Computed values

MgTi4N5 (Immm), dilute Zn solute
functional: DFT-r2SCAN
enthalpy of solution of Zn substituting for Mg: 1.22 eV
heat of solution of zinc on the magnesium sublattice at the solubility limit: 1.22 eV
volume change per Zn atom substituting for Mg: 0.5 Å³